Relaxed structures from a DFT study of Ni on In's site at the In core of the 90° Shockley partial in InP (F-43m)

They can include metastable forms and reference structures, such as a clean host or a free molecule. Learned potentials proposed many of the starting structures, and made any amorphous part.

The defect in the dipole's cell (In287NiP288, net moment 1 μB), relaxed in r2SCAN:
576
Lattice="20.4103 -20.5032 0.021 22.9027 20.5032 -0.0398 0 0 16.707" pbc="T T T"
In 23.637 -16.659 0.015
P 11.416 -10.666 0.024
P 28.305 -7.268 0
In 23.546 -6.401 -0.002
In 30.703 -6.432 0.022
In 8.996 -6.304 0.017
P 30.783 -3.864 0.008
P 37.699 -3.929 0
P 8.943 -3.728 0.021
In 3.987 -2.974 0.013
In 1.141 0.43 0.008
P 36.88 2.936 -0.006
P 22.045 2.985 -0.015
In 17.274 3.833 -0.007
In 24.467 3.866 -0.016
P 17.392 6.39 0.001
P 24.592 6.423 -0.007
P 31.879 6.361 0.039
In 19.789 7.25 -0.006
In 27.015 7.277 -0.001
In 34.304 7.253 -0.005
P 12.652 9.791 -0.012
P 19.828 9.809 0.003
P 27.064 9.842 -0.005
In 15.044 10.625 0.032
In 22.225 10.682 -0.009
In 29.485 10.714 0.008
P 22.188 13.244 -0.014
P 29.479 13.286 -0.012
In 17.396 14.025 -0.004
In 24.594 14.105 -0.019
P 24.474 16.663 -0.035
In 19.646 17.494 -0.03
P 3.572 -0.437 0.078
In 8.5 0.478 0.109
In 31.86 3.782 0.113
P 15.01 13.175 0.088
In 14.189 0.593 0.214
In 33.186 -3.088 0.289
P 33.933 -0.615 0.903
P 36.007 -0.628 1.744
Ni 11.814 0.558 1.654
In 12.672 -6.304 2.04
P 12.754 -3.734 1.958
P 30.043 -0.497 2.004
P 22.912 -0.427 2.049
In 25.359 0.446 1.987
In 40.863 0.448 2.041
P 11.438 2.782 2.009
In 6.777 3.898 2.048
In 9.077 7.274 2.035
P 22.86 20.058 2.046
P 17.633 -17.508 2.091
In 20.047 -16.649 2.096
P 19.917 -14.095 2.094
P 27.091 -14.058 2.07
In 15.031 -13.267 2.099
In 22.324 -13.243 2.093
P 15.036 -10.688 2.094
P 22.287 -10.685 2.088
P 29.452 -10.686 2.078
In 31.859 -9.9 2.088
In 10.212 -9.757 2.115
In 17.464 -9.824 2.094
In 24.687 -9.823 2.088
P 31.846 -7.361 2.092
P 17.516 -7.257 2.095
P 24.721 -7.267 2.084
P 10.232 -7.17 2.107
In 19.943 -6.407 2.089
In 27.121 -6.425 2.083
P 27.225 -3.865 2.073
P 5.256 -3.8 2.109
P 20.092 -3.846 2.09
In 36.517 -3.142 2.103
In 22.515 -2.971 2.075
In 29.621 -3.04 2.092
In 7.684 -2.892 2.143
In 15.247 -2.941 2.053
P 15.69 -0.414 2.063
In 4.864 0.437 2.118
In 18.119 0.425 2.054
P 4.414 2.977 2.075
P 18.453 2.971 2.072
P 25.691 2.992 2.058
In 35.544 3.72 2.081
In 20.856 3.844 2.07
In 28.149 3.826 2.07
In 13.701 3.896 2.096
P 35.506 6.318 2.07
P 13.812 6.437 2.088
P 20.985 6.402 2.081
P 28.235 6.394 2.08
In 16.217 7.235 2.094
In 30.67 7.244 2.131
In 23.388 7.277 2.08
P 16.237 9.786 2.113
P 23.435 9.838 2.081
P 30.704 9.826 2.096
In 18.627 10.65 2.092
In 25.848 10.704 2.081
P 18.587 13.206 2.093
P 25.827 13.267 2.072
In 20.974 14.082 2.075
In 28.246 14.142 2.078
P 20.847 16.64 2.058
In 23.237 17.511 2.05
In 34.227 -6.541 2.222
P 7.342 -0.348 2.234
P 33.029 2.885 2.25
P 34.168 -4.001 2.411
In 32.347 0.416 2.649
P 12.232 -0.292 3.728
In 28.817 0.429 4.035
In 37.094 0.427 3.994
In 11.642 -2.781 4.072
P 26.429 -0.438 4.123
P 39.576 -0.438 4.059
In 1.168 0.433 4.146
In 21.716 0.435 4.147
P 14.915 2.98 4.139
P 36.852 2.97 4.15
In 39.295 3.837 4.131
In 10.312 3.867 4.051
In 24.477 3.853 4.147
P 10.262 6.428 4.109
P 24.455 16.655 4.142
In 19.645 17.525 4.134
P 21.239 -17.521 4.183
In 23.642 -16.664 4.185
P 16.278 -14.106 4.181
P 23.511 -14.109 4.181
In 25.906 -13.252 4.173
In 18.7 -13.248 4.18
P 11.42 -10.677 4.194
P 18.678 -10.688 4.177
P 25.855 -10.699 4.175
In 28.253 -9.876 4.169
In 13.836 -9.769 4.175
In 21.092 -9.833 4.176
P 21.14 -7.273 4.172
P 28.25 -7.332 4.174
P 13.865 -7.186 4.155
In 30.661 -6.594 4.186
In 16.312 -6.36 4.176
In 23.544 -6.404 4.169
In 9.038 -6.222 4.199
P 30.641 -4.069 4.165
P 37.709 -3.905 4.203
P 16.423 -3.794 4.18
P 23.682 -3.846 4.162
P 9.08 -3.618 4.207
In 3.959 -2.981 4.184
In 18.886 -2.968 4.169
In 26.087 -2.987 4.158
P 3.583 -0.436 4.159
P 19.263 -0.424 4.177
In 14.605 0.426 4.21
P 29.347 2.948 4.18
P 22.054 2.984 4.151
P 7.891 3.103 4.153
In 17.296 3.836 4.168
P 17.4 6.392 4.181
P 24.603 6.417 4.16
P 31.875 6.353 4.242
In 34.307 7.238 4.164
In 12.639 7.283 4.169
In 19.794 7.25 4.171
In 27.024 7.281 4.164
P 12.638 9.823 4.173
P 19.828 9.807 4.176
P 27.078 9.851 4.164
In 15.048 10.607 4.209
In 22.223 10.68 4.169
In 29.501 10.738 4.176
P 22.183 13.238 4.163
P 29.517 13.319 4.162
In 17.396 14.041 4.187
In 24.586 14.099 4.157
In 31.844 3.774 4.332
P 15.029 13.148 4.262
In 8.369 0.586 4.42
In 32.926 -3.124 4.49
P 32.246 -0.633 5.129
In 10.861 0.589 5.665
P 30.164 -0.629 5.947
P 36.129 -0.501 6.14
In 40.838 0.432 6.148
P 20.098 -3.844 6.246
P 12.732 -3.687 6.245
In 29.581 -3.125 6.238
P 22.906 -0.43 6.233
In 25.323 0.459 6.232
P 11.429 3.041 6.18
P 25.67 3.003 6.246
In 20.877 3.84 6.245
In 13.811 3.866 6.237
In 28.113 3.854 6.24
P 13.831 6.422 6.24
In 9.073 7.252 6.204
In 23.396 7.267 6.249
P 25.806 13.242 6.244
In 20.979 14.097 6.248
In 28.221 14.105 6.242
P 20.844 16.657 6.226
In 23.235 17.525 6.228
P 22.874 20.077 6.193
P 17.607 -17.519 6.263
In 20.027 -16.663 6.268
P 19.906 -14.105 6.272
P 27.082 -14.068 6.277
In 22.315 -13.253 6.27
In 15.074 -13.225 6.271
P 15.055 -10.659 6.258
P 22.278 -10.693 6.268
P 29.453 -10.697 6.254
In 31.852 -9.88 6.287
In 10.218 -9.764 6.281
In 17.481 -9.813 6.263
In 24.677 -9.83 6.26
P 17.529 -7.252 6.251
P 24.706 -7.275 6.262
P 31.846 -7.338 6.298
P 10.235 -7.177 6.279
In 19.952 -6.402 6.257
In 27.108 -6.449 6.263
In 12.668 -6.277 6.252
P 27.187 -3.894 6.26
P 5.207 -3.846 6.266
In 36.512 -3.05 6.276
In 22.52 -2.974 6.251
In 7.619 -2.923 6.267
In 15.238 -2.91 6.295
P 6.987 -0.441 6.338
In 4.626 0.424 6.309
In 18.083 0.433 6.291
P 4.388 2.982 6.264
P 18.474 2.975 6.252
In 35.639 3.844 6.281
In 6.765 3.886 6.259
P 20.993 6.401 6.256
P 28.224 6.415 6.26
P 35.556 6.404 6.255
In 16.224 7.249 6.271
In 30.657 7.267 6.306
P 16.242 9.798 6.297
P 23.432 9.827 6.255
P 30.7 9.841 6.271
In 18.635 10.65 6.264
In 25.844 10.683 6.252
P 18.599 13.202 6.265
In 34.238 -6.532 6.365
P 15.626 -0.373 6.396
P 33.216 2.941 6.432
P 34.194 -3.986 6.484
In 33.845 0.464 6.821
P 10.57 -0.448 8.022
In 29.104 0.437 8.19
In 37.372 0.403 8.173
In 25.897 -13.204 8.349
P 25.874 -10.653 8.35
In 13.841 -9.795 8.348
In 28.28 -9.825 8.337
P 28.305 -7.268 8.35
P 13.891 -7.224 8.316
In 16.332 -6.395 8.345
P 16.48 -3.841 8.337
P 23.687 -3.832 8.345
In 18.922 -2.984 8.344
In 26.094 -2.959 8.341
In 11.277 -2.909 8.258
P 19.342 -0.449 8.326
P 26.61 -0.426 8.254
P 39.765 -0.449 8.288
In 21.745 0.442 8.32
P 36.882 2.936 8.348
P 7.934 2.98 8.328
P 22.06 2.99 8.339
P 29.377 2.978 8.31
P 15.004 3.111 8.338
In 10.29 3.901 8.27
In 17.375 3.906 8.346
In 24.476 3.865 8.338
In 39.3 3.85 8.329
P 10.252 6.447 8.301
P 24.593 6.42 8.345
In 12.652 7.254 8.326
In 19.83 7.286 8.347
In 34.304 7.251 8.347
P 12.649 9.796 8.339
P 27.052 9.827 8.348
In 22.238 10.696 8.344
P 29.443 13.246 8.34
P 22.188 13.254 8.339
In 17.398 14.028 8.35
In 24.593 14.107 8.334
P 24.462 16.663 8.318
In 19.649 17.497 8.325
P 21.222 -17.523 8.362
In 23.62 -16.659 8.365
P 16.283 -14.094 8.364
P 23.513 -14.1 8.36
In 18.706 -13.239 8.364
P 11.416 -10.669 8.376
P 18.676 -10.676 8.358
In 21.092 -9.823 8.357
P 21.135 -7.26 8.353
In 8.954 -6.368 8.37
In 23.545 -6.396 8.351
In 30.703 -6.431 8.374
P 30.783 -3.863 8.361
P 37.701 -3.926 8.354
P 8.858 -3.815 8.369
In 3.973 -2.978 8.363
P 3.543 -0.441 8.437
In 1.119 0.427 8.367
In 8.19 0.406 8.4
P 17.44 6.448 8.356
P 31.877 6.36 8.392
In 27.014 7.266 8.353
P 19.843 9.836 8.356
In 15.043 10.63 8.384
In 29.472 10.685 8.362
P 15.011 13.179 8.441
In 14.539 0.6 8.535
In 31.857 3.78 8.465
In 33.188 -3.088 8.641
P 33.935 -0.615 9.256
In 12.049 0.606 9.784
P 36.009 -0.627 10.098
P 12.756 -3.73 10.276
In 25.358 0.447 10.347
P 17.634 -17.508 10.449
P 27.083 -14.064 10.423
P 15.035 -10.685 10.444
P 22.289 -10.685 10.442
P 29.447 -10.672 10.428
In 31.858 -9.895 10.439
In 17.463 -9.823 10.448
In 24.688 -9.822 10.442
P 31.847 -7.356 10.445
P 17.515 -7.255 10.45
P 24.72 -7.265 10.437
In 19.941 -6.402 10.444
In 27.122 -6.427 10.436
In 12.676 -6.305 10.379
P 27.224 -3.865 10.426
P 20.091 -3.839 10.446
In 22.515 -2.965 10.431
In 29.62 -3.04 10.445
In 15.277 -2.931 10.405
P 30.038 -0.496 10.356
P 22.911 -0.421 10.416
In 18.265 0.425 10.448
In 40.872 0.448 10.406
P 4.393 2.973 10.428
P 11.42 3.043 10.36
P 18.5 2.982 10.434
P 25.69 2.993 10.418
In 35.544 3.72 10.434
In 28.148 3.824 10.427
In 6.756 3.89 10.387
In 13.78 3.944 10.395
In 20.889 3.855 10.434
P 35.506 6.318 10.424
P 21.001 6.412 10.437
P 28.234 6.392 10.437
P 13.839 6.479 10.432
In 9.059 7.291 10.376
In 16.242 7.266 10.443
In 23.4 7.282 10.437
P 23.437 9.841 10.435
In 18.638 10.665 10.446
In 25.848 10.7 10.435
P 18.592 13.219 10.448
P 25.817 13.262 10.427
In 20.98 14.09 10.432
In 28.234 14.129 10.431
P 20.85 16.647 10.415
In 23.24 17.515 10.41
P 22.874 20.064 10.427
In 20.049 -16.65 10.457
P 19.918 -14.096 10.451
In 15.03 -13.265 10.452
In 22.326 -13.244 10.45
In 10.214 -9.765 10.47
P 10.234 -7.181 10.456
P 5.231 -3.815 10.463
In 36.519 -3.14 10.457
In 7.656 -2.918 10.494
P 15.898 -0.443 10.457
In 4.804 0.429 10.5
In 30.67 7.239 10.486
P 16.247 9.812 10.467
P 30.704 9.82 10.451
In 34.228 -6.539 10.576
P 7.258 -0.379 10.628
P 33.028 2.885 10.604
P 34.169 -3.999 10.764
In 32.344 0.416 10.999
P 12.329 -0.437 12.144
In 37.093 0.428 12.349
In 11.645 -2.893 12.433
P 39.575 -0.437 12.417
In 28.816 0.428 12.391
In 10.249 3.96 12.442
P 21.247 -17.521 12.545
P 16.277 -14.104 12.534
P 23.516 -14.111 12.539
In 25.91 -13.254 12.532
In 18.7 -13.247 12.535
P 18.677 -10.687 12.531
P 25.857 -10.7 12.529
In 28.255 -9.877 12.528
In 13.835 -9.769 12.526
In 21.092 -9.831 12.529
P 21.139 -7.272 12.525
P 28.25 -7.333 12.528
P 13.863 -7.186 12.503
In 30.662 -6.593 12.54
In 16.31 -6.362 12.535
In 23.544 -6.402 12.523
In 9.036 -6.238 12.546
P 30.641 -4.069 12.518
P 16.427 -3.797 12.541
P 23.681 -3.845 12.517
In 3.966 -2.98 12.548
In 18.889 -2.963 12.529
In 26.087 -2.987 12.513
P 26.428 -0.438 12.483
In 1.19 0.433 12.534
In 14.703 0.392 12.53
In 21.743 0.436 12.54
P 29.346 2.948 12.537
P 14.912 2.968 12.466
P 22.059 2.986 12.526
P 36.852 2.971 12.504
P 7.877 3.09 12.496
In 17.295 3.832 12.507
In 39.295 3.839 12.487
In 24.481 3.856 12.512
P 17.404 6.39 12.529
P 24.604 6.419 12.521
P 10.252 6.497 12.466
In 34.307 7.238 12.519
In 12.65 7.296 12.515
In 19.798 7.251 12.523
In 27.025 7.281 12.521
P 12.641 9.835 12.526
P 19.831 9.808 12.53
P 27.078 9.851 12.52
In 22.226 10.681 12.524
In 29.501 10.735 12.53
P 22.186 13.24 12.519
P 29.514 13.316 12.513
In 17.399 14.044 12.543
In 24.59 14.101 12.515
P 24.46 16.658 12.502
In 19.647 17.527 12.491
In 23.651 -16.667 12.552
P 11.42 -10.678 12.551
P 37.711 -3.902 12.559
P 9.073 -3.634 12.551
P 3.614 -0.432 12.585
P 19.301 -0.425 12.607
P 31.874 6.353 12.599
In 15.052 10.615 12.564
P 15.031 13.155 12.618
In 31.843 3.773 12.687
In 32.926 -3.123 12.843
In 8.399 0.579 12.752
P 32.246 -0.633 13.48
In 10.919 0.615 13.95
P 30.166 -0.631 14.301
P 36.124 -0.502 14.492
In 40.836 0.434 14.506
P 11.403 3.074 14.507
In 13.782 3.876 14.541
P 17.61 -17.517 14.618
In 20.032 -16.662 14.626
P 19.907 -14.105 14.626
P 27.093 -14.068 14.634
In 22.317 -13.253 14.625
In 15.073 -13.223 14.624
P 15.053 -10.657 14.611
P 22.279 -10.693 14.621
P 29.455 -10.691 14.62
In 31.855 -9.879 14.644
In 10.216 -9.762 14.639
In 17.479 -9.814 14.618
In 24.678 -9.831 14.613
P 17.528 -7.254 14.609
P 24.707 -7.276 14.614
P 10.236 -7.174 14.633
In 27.109 -6.452 14.618
In 19.952 -6.405 14.613
In 12.675 -6.302 14.615
P 27.188 -3.897 14.613
P 5.24 -3.825 14.625
P 20.098 -3.849 14.605
P 12.744 -3.722 14.613
In 29.581 -3.126 14.592
In 36.51 -3.05 14.63
In 22.52 -2.978 14.609
In 7.657 -2.903 14.633
In 15.23 -2.91 14.644
P 22.921 -0.437 14.619
In 25.332 0.459 14.599
P 4.417 2.979 14.626
P 18.434 2.965 14.613
P 25.673 3.003 14.608
In 20.849 3.834 14.607
In 35.638 3.844 14.634
In 6.791 3.886 14.622
In 28.115 3.857 14.599
P 13.83 6.427 14.586
P 20.981 6.395 14.613
P 28.225 6.417 14.617
P 35.555 6.404 14.61
In 16.224 7.245 14.617
In 9.08 7.26 14.589
In 23.387 7.266 14.607
P 23.433 9.828 14.611
P 30.7 9.845 14.626
In 18.635 10.647 14.619
In 25.846 10.69 14.608
P 18.6 13.2 14.621
P 25.82 13.252 14.601
In 20.979 14.095 14.604
In 28.238 14.122 14.599
P 20.846 16.655 14.582
In 23.238 17.524 14.586
P 22.871 20.075 14.558
P 31.846 -7.337 14.653
In 34.238 -6.531 14.721
In 4.748 0.428 14.71
In 18.015 0.426 14.679
In 30.657 7.27 14.663
P 16.243 9.794 14.65
P 34.192 -3.985 14.839
P 7.158 -0.398 14.791
P 15.513 -0.361 14.816
P 33.216 2.941 14.786
In 33.842 0.464 15.175
P 11.11 -0.232 16.437
In 29.113 0.436 16.544
In 37.365 0.403 16.524
In 11.384 -2.811 16.641
P 39.754 -0.453 16.636
P 26.623 -0.431 16.612
P 21.236 -17.52 16.715
P 16.282 -14.093 16.717
P 23.518 -14.1 16.713
In 18.704 -13.239 16.716
In 25.902 -13.204 16.705
P 18.675 -10.677 16.711
P 25.875 -10.653 16.703
In 13.843 -9.798 16.707
In 21.091 -9.825 16.709
In 28.281 -9.825 16.701
P 21.137 -7.264 16.706
P 13.892 -7.229 16.684
In 16.331 -6.392 16.702
P 16.469 -3.838 16.694
P 23.691 -3.839 16.699
In 18.913 -2.994 16.699
In 26.097 -2.962 16.695
P 19.299 -0.454 16.694
In 21.714 0.438 16.681
P 7.977 3.004 16.696
P 29.381 2.978 16.664
P 14.852 3.063 16.693
In 10.357 3.865 16.69
In 39.298 3.852 16.68
P 10.273 6.419 16.671
In 12.659 7.249 16.685
